{"formula": "In2AlN3", "sg": "Cmc21", "xc": "an optimally tuned hybrid (PBE-based, with a spin-orbit correction)", "calculated excess of the least direct gap over the band gap, by the optimally tuned hybrid [eV]": 0.00}
{"formula": "Cu4HfTe4", "sg": "I-42m", "xc": "an optimally tuned hybrid (PBE-based, with a spin-orbit correction)", "calculated excess of the least direct gap over the band gap, by the optimally tuned hybrid [eV]": 0.26}
{"formula": "scheelite-type AgReO4", "xc": "an optimally tuned hybrid (PBE-based, with a spin-orbit correction)", "calculated excess of the least direct gap over the band gap, by the optimally tuned hybrid [eV]": 0.16}
{"formula": "Ag2Al2Te3Se", "sg": "C2", "xc": "an optimally tuned hybrid (PBE-based, with a spin-orbit correction)", "calculated excess of the least direct gap over the band gap, by the optimally tuned hybrid [eV]": 0.00}
{"formula": "ThPtSn", "sg": "F-43m", "xc": "an optimally tuned hybrid (PBE-based, with a spin-orbit correction)", "calculated excess of the least direct gap over the band gap, by the optimally tuned hybrid [eV]": 0.18}
{"formula": "monoclinic Ga2Se3", "xc": "an optimally tuned hybrid (PBE-based, with a spin-orbit correction)", "calculated excess of the least direct gap over the band gap, by the optimally tuned hybrid [eV]": 0.00}
{"formula": "low-temperature Li3AsO4", "xc": "an optimally tuned hybrid (PBE-based, with a spin-orbit correction)", "calculated excess of the least direct gap over the band gap, by the optimally tuned hybrid [eV]": 0.12}
{"formula": "Rb3CuO2", "sg": "P21/c", "xc": "an optimally tuned hybrid (PBE-based, with a spin-orbit correction)", "calculated excess of the least direct gap over the band gap, by the optimally tuned hybrid [eV]": 0.00}
{"formula": "LaCuTeS", "sg": "P21/c", "xc": "an optimally tuned hybrid (PBE-based, with a spin-orbit correction)", "calculated excess of the least direct gap over the band gap, by the optimally tuned hybrid [eV]": 0.00}
{"formula": "MgZnO2", "sg": "Pmc21", "xc": "an optimally tuned hybrid (PBE-based, with a spin-orbit correction)", "calculated excess of the least direct gap over the band gap, by the optimally tuned hybrid [eV]": 0.00}
{"formula": "Zn2GaO2N", "sg": "P63mc", "xc": "an optimally tuned hybrid (PBE-based, with a spin-orbit correction)", "calculated excess of the least direct gap over the band gap, by the optimally tuned hybrid [eV]": 0.00}
{"formula": "ZnGa4As4S", "sg": "R3m", "xc": "an optimally tuned hybrid (PBE-based, with a spin-orbit correction)", "calculated excess of the least direct gap over the band gap, by the optimally tuned hybrid [eV]": 0.00}
{"formula": "Ba3Sc2O5Br2", "sg": "I4/mmm", "xc": "an optimally tuned hybrid (PBE-based, with a spin-orbit correction)", "calculated excess of the least direct gap over the band gap, by the optimally tuned hybrid [eV]": 0.12}
{"formula": "CuAl5S8", "sg": "P-42m", "xc": "an optimally tuned hybrid (PBE-based, with a spin-orbit correction)", "calculated excess of the least direct gap over the band gap, by the optimally tuned hybrid [eV]": 0.23}
{"formula": "K2NiF4-type Ba2ZrS4", "xc": "an optimally tuned hybrid (PBE-based, with a spin-orbit correction)", "calculated excess of the least direct gap over the band gap, by the optimally tuned hybrid [eV]": 0.12}
{"formula": "wurtsalt ZnZrN2", "sg": "P3m1", "xc": "an optimally tuned hybrid (PBE-based, with a spin-orbit correction)", "calculated excess of the least direct gap over the band gap, by the optimally tuned hybrid [eV]": 0.67}
{"formula": "CaMg2P2", "sg": "P-3m1", "xc": "an optimally tuned hybrid (PBE-based)", "calculated excess of the least direct gap over the band gap, by the optimally tuned hybrid [eV]": 1.13, "tuned share of exact exchange at short range [%]": 26.6, "spread of the Wannier function that it's tuned on [Å²]": 3.02}
{"formula": "CsPt2S3", "sg": "R-3m", "xc": "an optimally tuned hybrid (PBE-based, with a spin-orbit correction)", "calculated excess of the least direct gap over the band gap, by the optimally tuned hybrid [eV]": 0.00}
{"formula": "GeSi2O6", "sg": "C2", "xc": "an optimally tuned hybrid (PBE-based, with a spin-orbit correction)", "calculated excess of the least direct gap over the band gap, by the optimally tuned hybrid [eV]": 0.18}
{"formula": "Cd4TeSe3", "sg": "Pmm2", "xc": "an optimally tuned hybrid (PBE-based, with a spin-orbit correction)", "calculated excess of the least direct gap over the band gap, by the optimally tuned hybrid [eV]": 0.00}
{"formula": "Zr3GeO8", "sg": "I-42m", "xc": "an optimally tuned hybrid (PBE-based, with a spin-orbit correction)", "calculated excess of the least direct gap over the band gap, by the optimally tuned hybrid [eV]": 0.18}
{"formula": "pyroxene-type BiGaO3", "xc": "an optimally tuned hybrid (PBE-based, with a spin-orbit correction)", "calculated excess of the least direct gap over the band gap, by the optimally tuned hybrid [eV]": 0.05}
{"formula": "BaGa2SiS6", "sg": "P1", "xc": "an optimally tuned hybrid (PBE-based, with a spin-orbit correction)", "calculated excess of the least direct gap over the band gap, by the optimally tuned hybrid [eV]": 0.13}
{"formula": "TlCaAsO4·6H2O", "sg": "Pmn21", "xc": "an optimally tuned hybrid (PBE-based, with a spin-orbit correction)", "calculated excess of the least direct gap over the band gap, by the optimally tuned hybrid [eV]": 0.07}
{"formula": "zinc-blende BeTe", "xc": "an optimally tuned hybrid (PBE-based, with a spin-orbit correction)", "calculated excess of the least direct gap over the band gap, by the optimally tuned hybrid [eV]": 1.80}
{"formula": "Ag2GaBSe4", "sg": "I-4", "xc": "an optimally tuned hybrid (PBE-based, with a spin-orbit correction)", "calculated excess of the least direct gap over the band gap, by the optimally tuned hybrid [eV]": 0.01}
{"formula": "GeS2", "sg": "P63mc", "xc": "an optimally tuned hybrid (PBE-based, with a spin-orbit correction)", "calculated excess of the least direct gap over the band gap, by the optimally tuned hybrid [eV]": 0.42}
{"formula": "GeAs4Se7", "sg": "P-3m1", "xc": "an optimally tuned hybrid (PBE-based, with a spin-orbit correction)", "calculated excess of the least direct gap over the band gap, by the optimally tuned hybrid [eV]": 0.00}
{"formula": "LaSnSbO6", "sg": "P312", "xc": "an optimally tuned hybrid (PBE-based, with a spin-orbit correction)", "calculated excess of the least direct gap over the band gap, by the optimally tuned hybrid [eV]": 0.12}
{"formula": "tetragonal Y2Ge2O7", "xc": "an optimally tuned hybrid (PBE-based, with a spin-orbit correction)", "calculated excess of the least direct gap over the band gap, by the optimally tuned hybrid [eV]": 0.00}
{"formula": "Ge2As2Se5", "sg": "P-3m1", "xc": "an optimally tuned hybrid (PBE-based, with a spin-orbit correction)", "calculated excess of the least direct gap over the band gap, by the optimally tuned hybrid [eV]": 0.00}
{"formula": "Cd(SH)I", "sg": "P63mc", "xc": "an optimally tuned hybrid (PBE-based, with a spin-orbit correction)", "calculated excess of the least direct gap over the band gap, by the optimally tuned hybrid [eV]": 0.00}